Computed values

According to PBE0-D3(BJ), gaseous BF3(OMe2) has an interatomic distance between the central boron atom and the fluorine atom of the ligand of 1.354 Å, an interatomic distance between the central boron atom and the oxygen atom of the ligand of 1.678 Å, an IAO atomic charge at the B centre of 0.93 e and a net Bader charge on the B center of 2.47 e.
According to HSE06 ΔSCF on r2SCAN geometries, the nearest metal to an H on metal at interstitial H (charge -1) in amorphous gallium-zinc oxide (1:5 Ga:Zn) (remark: not checked against measurements; a learned potential made the glass; without the cell's charged background, about 0.2 eV higher per unit of positive charge; some sites include a lasting rearrangement of the glass; most sites probably have a lower form) has a Zn 2p core-level shift (CLS) averaged over 7 Zn sites and referenced to the mean Zn binding energy in the defect-free film of 0.16 eV, a ΔEB(Zn 2p) relative to the Zn average in the defect-free film (minimum of 7 Zn sites) of -0.15 eV and a Zn 2p core-level binding energy shift relative to the Zn average in the defect-free film (maximum over 7 sites where the atom is Zn) of 0.45 eV.
At the LDA level, wurtzite Al0.75Sc0.25N with Zn on 8.33% of the cation sites and Ti on 8.33% of the cation sites (stress-free, one quasi-random Al28Sc12Ti4Zn4N48 cell) (remark: the same calculation in r2SCAN+rVV10 missed its lab check) shows an ion-clamped dielectric constant perpendicular to c of 5.76 and an ε∞,∥ of 6.20.
According to rev-vdW-DF2, the bond scission of adsorbed Mo(CH₂CHCHCH₂)₃ that gives Mo(CH₂CHCHCH₂)₂(CH₂CHCHCH)* and H* on molybdenum (110) (remark: this method missed its lab check; the barrier may be far too high, as the path may not begin at the reactant's lowest pose) has an energy barrier for the surface reaction from the adsorbed initial state of 3.82 eV and an ETS − E(gas-phase reactant) of -2.39 eV.
According to r2SCAN+rVV10, NH3 adsorbed on fluorinated wurtzite ZnO(0001), with 5.6 bridging F per nm² (coverage 0.92 per nm², intact) (remark: the slab has an unscreened polarization field; a bond of the surface opens) has a shortest bond length between an N atom of the adsorbate and an Zn atom of the surface of 2.07 Å, a shortest donor-H-to-acceptor distance in N-H···F hydrogen bonds from the adsorbate of 1.94 Å and a largest-magnitude change in N-H bond length on adsorption (signed) of 0.014 Å.
At the LDA level, Y-doped wurtzite Al₀.₈₃Sc₀.₁₇N with Y on 8.33% of cation sites (zero stress, single Al₃₆Sc₈Y₄N₄₈ SQS, monodomain state) (remark: not checked against measurements) shows a piezoelectric tensor component e33 of 2.39 C/m², a piezoelectric tensor component e31 of -0.79 C/m², a piezoelectric tensor component e15 of -0.34 C/m² and a piezoelectric modulus e31,f of a laterally clamped film of -2.14 C/m².
According to HSE06 on r2SCAN geometries, an In atom (bonded to 5 O; 2.66 Å from the defect) at an O vacancy holding one H (charge +1; as H on metal; the missing O was bonded to 1 In and 2 Ga; nearest metals Ga at 2.1 Å, Ga at 2.5 Å, In at 3.1 Å, Ga at 3.2 Å and Ga at 3.6 Å) in amorphous indium-gallium oxide (2:1 In:Ga) (remark: such values missed their lab check, which had only other elements; a learned potential made the glass) has a nuclear quadrupole interaction constant C_Q(¹¹⁵In) of 201 MHz.
At the r2SCAN+rVV10 level, a parallel bilayer of WS2 sliding from AbA BcB to AbA CaC stacking (at +4% biaxial strain, sites lettered from the bottom, anions in capitals) (remark: not checked against measurements) shows a shear domain-wall energy per unit length in the FK model of 0.892 eV/nm, a FK-model line energy of a tensile stacking boundary of 1.437 eV/nm and a tensile domain wall thickness in the FK model of 6.30 nm.